1. AlWO4 (space group C2/m), gap: HSE06, wavelength: 589, thickness: 500: r2SCAN with spin-orbit coupling, by independent particles and with the shift to HSE06's gap polarization anisotropy of the absorption onset with spin-orbit coupling 1.43 eV, absorption coefficient α at λ = 589 nm (SOC included) 0.00 per μm, upper limit of solar power conversion efficiency (PCE) for a 500 nm film with SOC included 11.8 %, ε∞ (IPA+SOC) 5.36
2. SnSbSF3 (space group P1, triclinic), gap: HSE06, wavelength: 589, thickness: 500: r2SCAN with spin-orbit coupling, by independent particles and with the shift to HSE06's gap polarization anisotropy of the absorption onset with spin-orbit coupling 0.50 eV, absorption coefficient α at λ = 589 nm (SOC included) 0.00 per μm, upper limit of solar power conversion efficiency (PCE) for a 500 nm film with SOC included 1.4 %, ε∞ (IPA+SOC) 4.30, constringence including spin-orbit effects 14.3
3. W3P2Se6F6 (space group P321, trigonal), gap: HSE06, wavelength: 589, thickness: 500: r2SCAN with spin-orbit coupling, by independent particles and with the shift to HSE06's gap polarization anisotropy of the absorption onset with spin-orbit coupling 1.20 eV, upper limit of solar power conversion efficiency (PCE) for a 500 nm film with SOC included 25.5 %, ε∞ (IPA+SOC) 6.83
4. sodium copper sulfide NaCuS (space group P63/mmc, hexagonal), gap: HSE06, wavelength: 589, thickness: 500: r2SCAN with spin-orbit coupling, by independent particles and with the shift to HSE06's gap polarization anisotropy of the absorption onset with spin-orbit coupling 2.58 eV, absorption coefficient α at λ = 589 nm (SOC included) 4.78 per μm, upper limit of solar power conversion efficiency (PCE) for a 500 nm film with SOC included 30.8 %, ε∞ (IPA+SOC) 5.71
5. SeBr2Cl2 (space group I-42m, tetragonal), gap: HSE06, wavelength: 589, thickness: 500: r2SCAN with spin-orbit coupling, by independent particles and with the shift to HSE06's gap polarization anisotropy of the absorption onset with spin-orbit coupling 0.04 eV, absorption coefficient α at λ = 589 nm (SOC included) 0.00 per μm, upper limit of solar power conversion efficiency (PCE) for a 500 nm film with SOC included 2.2 %, ε∞ (IPA+SOC) 5.38, constringence including spin-orbit effects 8.9